Computed values

1. Li2MnO2 (space group P-3m1), (0001) surface, 10.5 Å film: PBEsol surface energy γ 0.5 J/m^2
2. PdNiSi2 (space group Pmmn): PET-OMat-S (machine-learned potential) B0 159 GPa